Calculated properties

HISS predicts that O vacancy with 2 added F atoms near the monoclinic HfO2(001)/amorphous SiO2 interface (5.9 Å from interface 1 in m-HfO2) (remark: one site in one model; its depth differs with its charge; not checked against measurements) has a binding energy (positive if bound) relative to 2 free F atoms (charge +2 before and after) of 6.59 eV, a binding energy (positive if bound) relative to 2 free F atoms (charge +1 before and after) of 9.06 eV, a binding energy (positive if bound) relative to 2 free F atoms (charge 0 before and after) of 11.74 eV, a binding energy (positive if bound) relative to 2 free F atoms (charge -1 before and after) of 11.54 eV, a binding energy (positive if bound) relative to 2 free F atoms (charge -2 before and after) of 11.47 eV and a binding energy (positive if bound) relative to 2 free F atoms (Fermi level at the VBM of monoclinic HfO2) of 6.59 eV.
HSE predicts that a regular As-As bond with added 2 F near the interface of Al2O3 on As-terminated In0.5Ga0.5As(001) (1.2 Å from interface 2 on the In0.5Ga0.5As side, bottom As-terminated In0.5Ga0.5As(001) surface in contact with Al2O3) (remark: one site in one model; a lower state of another sort isn't counted; the passivant doesn't stay bonded at the defect; includes a wider rearrangement of the stack; not checked against measurements) has a binding energy (positive if bound) relative to 2 free F atoms (Fermi level at mid-gap of In0.5Ga0.5As) of 8.95 eV and a binding energy (positive if bound) relative to 2 free F atoms (Fermi level at the CBM of In0.5Ga0.5As) of 9.36 eV.
r²SCAN gives V_O + 2 F near the a-HfO2/a-In2O3 interface (distance from interface 1 into the amorphous HfO2: 2.0 Å) (remark: one site in one model; a lower state of another sort isn't counted; a lower structure may be missing; its depth differs with its charge; not checked against measurements) a binding energy (positive if bound) relative to 2 free F atoms (Fermi level at mid-gap of amorphous In2O3) of 7.62 eV and a binding energy (positive if bound) relative to 2 free F atoms (Fermi level at the CBM of amorphous In2O3) of 8.74 eV.